Computed values

With r²SCAN, we obtain for Au3In2Sn2 in C2/m, #12 an elastic constant C11 of 103 GPa, an elastic constant C12 of 69.7 GPa, an elastic constant C13 of 62.0 GPa, an elastic constant C22 of 63.3 GPa, an elastic constant C23 of 47.8 GPa and an elastic constant C33 of 97.7 GPa.
Calculations on Ca2MgS3 in P-3m1, #164 with r²SCAN yield an elastic constant C11 of 120 GPa, an elastic constant C12 of 39.1 GPa, an elastic constant C13 of 39.0 GPa, an elastic constant C33 of 124 GPa, an elastic constant C44 of 47.7 GPa and an elastic constant C14 of 2.3 GPa.
Calculations on C9H10ClNO in P-1 with r2SCAN+rVV10 yield an elastic constant C11 of 19.0 GPa, an elastic constant C12 of 8.0 GPa, an elastic constant C13 of 6.8 GPa, an elastic constant C22 of 15.7 GPa, an elastic constant C23 of 5.3 GPa and an elastic constant C33 of 32.8 GPa.
Calculations on ScPSe2S2 in P-1 with r2SCAN+rVV10 yield an elastic constant C45 of 1.0 GPa, an elastic constant C46 of -1.9 GPa and an elastic constant C56 of 2.1 GPa.
Calculations on potassium tetrafluoroferrate(III) (KFeF4) in Cmcm, #63 with r2SCAN+U yield an elastic constant C44 of 25.4 GPa, an elastic constant C55 of 25.7 GPa and an elastic constant C66 of 11.1 GPa.
Calculations on C16H20N8O8Zn in P-1, #2 with r2SCAN+rVV10 yield an elastic constant C45 of 5.9 GPa, an elastic constant C46 of 9.8 GPa and an elastic constant C56 of 4.3 GPa.
With r2SCAN+U, we obtain for V2OF5 in P1, #1 an elastic constant C44 of 62.0 GPa, an elastic constant C55 of 59.6 GPa, an elastic constant C66 of 55.0 GPa, an elastic constant C14 of 29.2 GPa, an elastic constant C15 of -0.6 GPa and an elastic constant C16 of 0.5 GPa.
With r²SCAN, we obtain for ScTi4N5 in Immm, #71 an elastic constant C11 of 533 GPa, an elastic constant C12 of 129 GPa, an elastic constant C13 of 169 GPa, an elastic constant C22 of 571 GPa, an elastic constant C23 of 133 GPa and an elastic constant C33 of 531 GPa.
Calculations on La6WO12 in R-3, #148 with r²SCAN yield an elastic constant C11 of 204 GPa, an elastic constant C12 of 105 GPa, an elastic constant C13 of 87.2 GPa, an elastic constant C33 of 215 GPa, an elastic constant C44 of 54.5 GPa and an elastic constant C14 of -0.2 GPa.
With r²SCAN, we obtain for CuP4N7 in Pmn21 an elastic constant C11 of 288 GPa, an elastic constant C12 of 96.7 GPa, an elastic constant C13 of 44.6 GPa, an elastic constant C22 of 337 GPa, an elastic constant C23 of 37.4 GPa and an elastic constant C33 of 266 GPa.
Calculations on Mg3Ni2Si in Fd-3m, #227 with r²SCAN yield an elastic constant C11 of 198 GPa, an elastic constant C12 of 47.9 GPa and an elastic constant C44 of 66.2 GPa.
Calculations on Rb2CoI4 in P21/m, #11 with r2SCAN+U+rVV10 yield an elastic constant C11 of 18.8 GPa, an elastic constant C12 of 5.4 GPa, an elastic constant C13 of 9.4 GPa, an elastic constant C22 of 21.2 GPa, an elastic constant C23 of 6.6 GPa and an elastic constant C33 of 23.6 GPa.
Calculations on Hf2CrAl3 in R-3m with r²SCAN yield an elastic constant C11 of 244 GPa, an elastic constant C12 of 53.8 GPa, an elastic constant C13 of 65.4 GPa, an elastic constant C33 of 254 GPa, an elastic constant C44 of 106 GPa and an elastic constant C14 of -0.6 GPa.
Calculations on Heusler Pd2HfSn in Fm-3m with r²SCAN (remark: elastically unstable) yield an elastic constant C11 of 157 GPa, an elastic constant C12 of 167 GPa and an elastic constant C44 of 72.4 GPa.
Calculations on ZrCrCo in Amm2, #38 with r²SCAN yield an elastic constant C44 of 38.4 GPa, an elastic constant C55 of 49.0 GPa and an elastic constant C66 of 50.2 GPa.
With r²SCAN, we obtain for Zr4AgIn in Cmmm, #65 an elastic constant C44 of 52.5 GPa, an elastic constant C55 of 44.1 GPa and an elastic constant C66 of 51.6 GPa.